First-principles data

Zn6TiO8 (space group Fm-3m), -0.75% [111] uniaxial strain / LDA / computed direct band gap: 1.453 eV
palladium(II) selenate (space group C2/c), at the lattice parameters of PdSO4 / HSE06 / computed direct band gap: 3.504 eV
ordered InP0.5As0.5 (space group P3m1) / r2SCAN+D4 / computed direct band gap: 0.503 eV
Cs2AuCl (space group Cmcm), biaxially strained by +2.4% in the (001) plane, cell otherwise fixed / PBEsol+D3(BJ) / computed direct band gap: 0.573 eV
Al4PAs2Sb (space group R3m) / HSE06 / computed direct band gap: 1.379 eV
In2Al4P3As3 (space group P3m1) / HISS+SOC / computed direct band gap: 1.952 eV
Rb2RuO2Cl4 (space group I4/mmm) / evGW@r2SCAN / computed direct band gap: 5.182 eV
CaCd2ZnSe4 (space group R3m) / optB88-vdW / computed direct band gap: 0.719 eV
ordered TiSi0.5Ge1.5 (space group P3m1) / PBEsol (remark: doubtful: the gap is so narrow that the bands may be crossed or inverted) / computed direct band gap: 0.188 eV
Ga6Se5S (space group P3m1), at 3 GPa / GW (G0W0 from HSE06) / computed direct band gap: 2.377 eV
Pb7SnS8 (space group Fm-3m) / r2SCAN0 / computed direct band gap: 1.119 eV
PbHg4Se5 (space group Imm2) / GW (G0W0 from r2SCAN) / computed direct band gap: 1.114 eV